First-principles data

- AlSb (F-43m) with Si on 3.12% of the Sb sites (5.4×10²⁰ cm⁻³), periodic array of neutral dopants, at the undoped r2SCAN+rVV10 lattice, site symmetry -43m: r2SCAN (remark: not checked against measurements) mean nearest-neighbor distance of Si 2.455 Å, displacement of Si from the lattice site 0.00 Å, mean nearest-neighbor distance of the replaced atom in the undoped host 2.667 Å